Computed values

When a free-standing 2D crystal of GaSe (gallium(II) selenide) is calculated with r2SCAN, the calculated band gap is 2.46 eV.
We ran PBE on monoclinic WMo3S4Te4 (space group Pm, No. 6) (biaxially strained by -3% in the (001) plane) and found that its calculated band gap is 0.50 eV.